Computed values

compound	symmetry	system	observed	functional	result
perovskite GaYO₃	-	-	-	mBJ	theoretical Eg^dir − Eg (mBJ) 0.00 eV
orthorhombic NaAlO₂ (sodium metaaluminate)	Pna2₁	-	-	DFT-r2SCAN	net magnetization 0.00 μ_B/atom
orthorhombic TiCu₂K₂Se₄	P222	gap: HSE06, wavelength: 589, thickness: 500	-	an independent-particle absorption spectrum (r2SCAN, shifted to HSE06's gap)	theoretical blueshift of the optical absorption onset from the electronic band gap 0.48 eV; polarization anisotropy of the absorption onset 0.12 eV; optical absorption coefficient α at 589 nm 0.00 per μm; theoretical maximum solar cell efficiency for a film 500 nm thick 13.2 %; refractive index at 589 nm 2.83; double refraction for 589 nm light 0.480
orthorhombic CdAg₂GeSeS₃	Pmn2₁	-	-	DFT-HSE06	theoretical energy gap 1.49 eV
tetragonal RbSb₂O₅F	I4₁md	-	-	DFT-HSE06	theoretical minimum vertical gap between the valence and conduction bands 3.36 eV
triclinic FeCuOF₃	P-1	-	-	r2SCAN+rVV10	enthalpy of formation -1.98 eV per atom
tetragonal Au₂PbSeS	P4₁	-	-	r2SCAN+rVV10	cell volume per atom 24.8 Å³ per atom
triclinic LiMnO₂ (lithium manganese dioxide)	P1	-	LiMnO2 (orthorhombic, Pmmn): density 4.2 g/cm³	DFT-r2SCAN	calculated density 4.36 g/cm3; formation energy with respect to competing phases 33 meV per atom; cohesive energy Ec 4.78 eV per atom
trigonal W₃VS₆Cl₂	P3m1	-	-	r2SCAN+rVV10	maximum local magnetic moment 2.27 μ_B; spontaneous magnetization 0.00 T; energy of the lowest non-ferromagnetic order relative to the ferromagnetic state -290 meV per magnetic atom
Pt3S2Br2	Immm	-	-	HSE06+D3	net magnetization 0.00 μ_B/atom
Cs2ThI3Cl3	Pmn21	-	-	DFT-r2SCAN	net magnetization 0.00 μ_B/atom
tetragonal SnBa₂	P4₂/mnm	-	-	r2SCAN+rVV10	enthalpy of formation -0.52 eV per atom